| Compound | Functional | Remark | Result |
|---|---|---|---|
| Sb adatom on freestanding monolayer 1T-SnSe2 | rev-vdW-DF2 | a further charge may be stable | preferred charge state when the Fermi level lies at the middle of the band gap 1 e |
| an adatom of S on free-standing monolayer h-BN | rev-vdW-DF2 | - | preferred charge state when the Fermi level lies at the middle of the band gap 0.00 e |
| Au on Pt's site beside a vacancy of Se in free-standing monolayer 1T-PtSe2 | DFT-HSE06 | - | preferred charge state when the Fermi level lies at the middle of the band gap 0.00 e; stable charge state, max. 1 e; smallest stable q (signed) -1 e |
| C on S's site in free-standing monolayer MoS2 (2H) under 2% biaxial tension | r2SCAN+rVV10 | - | preferred charge state when the Fermi level lies at the middle of the band gap 0.00 e |
| Se-site Pb in free-standing 2H-WSe2 single layer | DFT-HSE06 | - | preferred charge state when the Fermi level lies at the middle of the band gap 0.00 e; stable charge state, max. 1 e; smallest stable q (signed) -1 e |
| O adatom on freestanding 1L β-arsenene | r2SCAN+rVV10 | - | preferred charge state when the Fermi level lies at the middle of the band gap 0.00 e |
| O_Cl in free-standing monolayer β-ZrNCl | DFT-HSE06 | a charge is only barely stable | preferred charge state when the Fermi level lies at the middle of the band gap -1 e; stable charge state, max. 2 e; smallest stable q (signed) -1 e |
| Se vacancy in free-standing puckered monolayer GeSe | DFT-HSE06 | - | preferred charge state when the Fermi level lies at the middle of the band gap 0.00 e; stable charge state, max. 1 e; smallest stable q (signed) -2 e |